## 4H-SiC in P63mc, Cl on C's site next to vanadium (V, which isn't a vacancy) on Si's site, 4H polytype, charge +2, spin 1, on the quasi-cubic site of C and the quasi-cubic site of Si, about C3v symmetry, nucleus: V with 4 C at 1.98 to 2.41 Å and 1 Cl at 2.35 Å, part of the defect and with the most spin
PBEsol on HSE06 geometries results
remark: not checked against measurements
quadrupole coupling constant e²qQ/h for ⁵¹V: -5.82 MHz